Calculated properties

Task: estimate the TPSS result for trigonal AuInSeTe in P3m1 (under an applied pressure of 6 GPa).
Answer: volume 28.0 Å3/atom

Task: estimate the PBE+D3(BJ) result for hexagonal SbNbS4 in P-6m2 ((0001) in-plane biaxial strain of +2%).
Answer: lowest zone-centre optic mode frequency (negative when imaginary) 24.92 cm⁻¹

Task: estimate the GGA-PBE result for monoclinic La2YLuO6 in P21/c.
Answer: minimum first-shell coordination distance d_min of O 2.197 angstrom and maximum distance from O to its first-shell neighbors 2.539 angstrom

Task: estimate the PET-OMat-S (machine-learned potential) result for monoclinic Ti3VNi2Al6 in P2/m.
Answer: bulk modulus 128 GPa

Task: estimate the r²SCAN result for Ca3GeSe4 in Pmmm (remark: doubtful).
Answer: electron effective mass m* 0.17 m_e

Q: What does HSE06@PBE give for monoclinic InGa2AlO6 in Cm (uniaxial ε_[010] = +3%, ε⊥ = 0)?
A: The calculated direct band gap is 3.834 eV.

Q: What does WC give for Hf2CSn MAX phase?
A: The DOS within ~0.2 eV of EF is 0.384 states/eV per atom.

Q: What does SevenNet-0 (machine-learned potential) give for W3Co2Ni in P-3m1?
A: The lowest zone-centre optic mode frequency (negative when imaginary) is 56.33 cm⁻¹.

Task: estimate the LAK result for cubic Mn3IrN in Pm-3m (+1% biaxial strain parallel to (001), zero out-of-plane strain) (remark: doubtful).
Answer: calculated band gap 0.00 eV

Q: What does MACE-MPA-0 (machine-learned potential) give for tetragonal MgZn3O4 in P-4m2?
A: The lowest zone-centre optic mode frequency (negative when imaginary) is 103.3 cm⁻¹.

Task: estimate the r²SCAN result for tetragonal LiInSe2 in P-4m2.
Answer: direction-averaged hole mass mh (harmonic mean) 0.488 m_e

Q: What does GGA-PBEsol give for tetragonal Mg2HgSeTe2 in I-4m2?
A: The Debye temperature derived from elastic moduli is 170.3 K.

Q: What does PET-OMat-S (machine-learned potential) give for orthorhombic SiSn in Fmmm (-3.6% biaxial strain parallel to (010), zero out-of-plane strain) (remark: without LO-TO splitting)?
A: The highest-frequency Γ mode without LO–TO splitting is 466 cm⁻¹.

Task: estimate the PW91 result for orthorhombic HFeSe2 in Pnnm.
Answer: magnetization M 0.23 μB per atom

Task: estimate the mBJ result for monoclinic SnGeSTe in Cm (uniaxial ε_[010] = -3%, ε⊥ = 0).
Answer: calculated band gap 0.49 eV

Q: What does PET-OMat-S (machine-learned potential) give for cubic La2CoSnO6 in Fm-3m?
A: The volume is 13.2 Å3/atom.

Q: What does revPBE give for monoclinic ZrSiO4 in C2 (remark: doubtful: it includes the strain energy of another functional's geometry)?
A: The formation enthalpy is -2.88 eV/atom.
Experimentally, ZrSiO4 (phase not stated) has a formation enthalpy of -2033.4 kJ/mol, or -3.5125 eV/atom (298 K).

Q: What does GGA-PBEsol give for rhombohedral In4AlP5 in R3m?
A: The formation enthalpy is -0.27 eV/atom.

Task: estimate the optB88-vdW result for Heusler MgNi2In in Fm-3m (-0.75% biaxial strain in the (001) plane).
Answer: calculated band gap 0.00 eV

Q: What does PBE+D3(BJ) give for TaMoS2Te2 in P3m1 (at 1 GPa)?
A: The volume change is -1.842 %.

Task: estimate the MACE-MPA-0 (machine-learned potential) result for rhombohedral Sn2GeSi2 in R3m.
Answer: lowest zone-centre optic mode frequency (negative when imaginary) 28.76 cm⁻¹

Task: estimate the MACE-MPA-0 (machine-learned potential) result for GaScO3 in R32.
Answer: formation enthalpy -2.79 eV/atom

Task: estimate the GGA-PBEsol result for rhombohedral In2CS in R3m.
Answer: formation enthalpy 0.26 eV/atom

Task: estimate the MACE-MPA-0 (machine-learned potential) result for Mg10AlAs in Amm2 (+1.2% uniaxial strain along [010]).
Answer: volume 21.8 Å3/atom

Q: What does PBE+U give for Cr2Mn2Sb2O9 in P-3c1?
A: The formation enthalpy is -1.97 eV/atom.

Q: What does r²SCAN give for tetragonal Sr2ZrSnO6 in I4/m?
A: The volume is 13.6 Å3/atom.

Task: estimate the HSE06@PBE result for trigonal Ga2AlAs3 in P3m1 (P3m1 ordering, 17% unlike pairs).
Answer: calculated direct band gap 1.246 eV

Q: What does GGA-PBEsol give for hexagonal Be in P63/mmc (under an applied pressure of 4 GPa)?
A: The a is 2.233 angstrom, the unit-cell edge length c is 3.529 angstrom, the theoretical density is 1.964 g/cm³, the average nearest-neighbor distance ⟨dNN⟩ is 2.185 angstrom, the minimum first-shell coordination distance d_min of Be is 2.185 angstrom and the maximum distance from Be to its first-shell neighbors is 2.233 angstrom.
In the lab, Be (A3 (hexagonal close-packed), P63/mmc) at ambient pressure shows a = 2.286, c = 3.585 Å (298 K). In the lab, Be (P63/mmc) at ambient pressure shows a density of 1.86 g/cm³ (fiber).

Task: estimate the GGA-PBE result for orthorhombic RuSbAs in Pmn21 ((010) in-plane biaxial strain of +1%).
Answer: maximum distance from As to its first-shell neighbors 2.736 angstrom and ε⊥ (normal to the (010) plane) -0.410 %

Q: What does rev-vdW-DF2 give for rhombohedral Zn4SnSe4Te in R3m?
A: The formation enthalpy is -0.39 eV/atom.

Task: estimate the r²SCAN result for tetragonal SnGeSeTe in P4/mmm.
Answer: a 4.226 angstrom, unit-cell edge length c 6.073 angstrom, theoretical density 6.093 g/cm³ and average nearest-neighbor distance ⟨dNN⟩ 2.988 angstrom

Task: estimate the GGA-PBE result for trigonal Pb3Ge2Sn in P3m1.
Answer: DOS within ~0.2 eV of EF 0.209 states/eV per atom